According to r2SCAN+rVV10, a surface Si atom (bonded to 3 Co, and to N of the adsorbate; 0.1 Å above the adsorbate-free surface's top heavy atom) beside intact adsorbed ZrCp(NMe2)3 on bare CoSi2(111), ending in a Si-Co-Si trilayer (coverage 0.91 per nm²) has a shortest bond length Si-Co of 2.26 Å, a longest bond length Si-Co of 2.31 Å and a bond length Si-N (to the adsorbate) of 1.88 Å.